Computed values

Ir₂TiCa (P4/mmm) by DFT (r2SCAN) → electronic density of states N(E_F) with SO coupling 0.36 per eV per atom, spin-orbit-corrected cohesive energy E_coh 5.57 eV/atom
HfNbMo (I4mm) by DFT (r2SCAN) → electronic density of states N(E_F) with SO coupling 1.23 per eV per atom
IrNi₃Sr₂As₄ (P4̄m2) by DFT (r2SCAN) → electronic density of states N(E_F) with SO coupling 0.60 per eV per atom
Tl₂Hg₅Te (Cm) by DFT (r2SCAN) → electronic density of states N(E_F) with SO coupling 0.08 per eV per atom
Au₅Ba₂Ge₂ (P4/mmm) by DFT (r2SCAN) → electronic density of states N(E_F) with SO coupling 0.37 per eV per atom
ordered K₀.₅Li₀.₅IBr₃ (P1) by r²SCAN+rVV10 → electronic density of states N(E_F) with SO coupling 0.11 per eV per atom
Bi₃TiLa (Pbcm) by r²SCAN+rVV10 → electronic density of states N(E_F) with SO coupling 0.49 per eV per atom
Zn₂Ir₅SiB₂ (P4/mbm) by DFT (r2SCAN) → electronic density of states N(E_F) with SO coupling 0.13 per eV per atom, spin-orbit-corrected cohesive energy E_coh 5.56 eV/atom
AuAg₂Ba (R3m) by DFT (r2SCAN) → electronic density of states N(E_F) with SO coupling 0.30 per eV per atom
Ba₄PI₂Br (P2/m) by r²SCAN+rVV10 → electronic density of states N(E_F) with SO coupling 0.42 per eV per atom
Zn₄AuHf₅ (P4/mmm) by DFT (r2SCAN) → electronic density of states N(E_F) with SO coupling 0.50 per eV per atom
Ba₆PS₂I₃ (C2/m) by r²SCAN+rVV10 → electronic density of states N(E_F) with SO coupling 0.42 per eV per atom
Ga₂CdPt₂Li (P3̄m1) by DFT (r2SCAN) → electronic density of states N(E_F) with SO coupling 0.28 per eV per atom
AgGe₂SbTe₄ (Fmm2) by r²SCAN+rVV10 → electronic density of states N(E_F) with SO coupling 0.01 per eV per atom
AuNi₂Mn (I4/mmm) by DFT (r2SCAN) → electronic density of states N(E_F) with SO coupling 0.61 per eV per atom
In₃Au₂RhMg₃ (P6̄2m) by DFT (r2SCAN) → electronic density of states N(E_F) with SO coupling 0.34 per eV per atom
Sn₃Cu₂Sr₂ (Cmcm) by DFT (r2SCAN) → electronic density of states N(E_F) with SO coupling 0.38 per eV per atom
Mg2Au3Al5 (Cmc21) by DFT (r2SCAN) → electronic density of states N(E_F) with SO coupling 0.25 per eV per atom
AgMgSb (Pnma) by DFT (r2SCAN) → electronic density of states N(E_F) with SO coupling 0.07 per eV per atom
PtIrTi₂ (P4/mmm) by DFT (r2SCAN) → electronic density of states N(E_F) with SO coupling 0.71 per eV per atom, spin-orbit-corrected cohesive energy E_coh 6.15 eV/atom
Sn₃IrRh₂Mg₃ (P6̄2m) by DFT (r2SCAN) → electronic density of states N(E_F) with SO coupling 0.42 per eV per atom
Ni₄HfSc₃ (I4/mmm) by DFT (r2SCAN) → electronic density of states N(E_F) with SO coupling 0.70 per eV per atom, spin-orbit-corrected cohesive energy E_coh 5.00 eV/atom
SnPdTm (P6̄2m) by DFT (r2SCAN) → electronic density of states N(E_F) with SO coupling 0.33 per eV per atom
Ru₃Hf₃SiP₂ (P6̄2m) by DFT (r2SCAN) → electronic density of states N(E_F) with SO coupling 0.45 per eV per atom, spin-orbit-corrected cohesive energy E_coh 6.45 eV/atom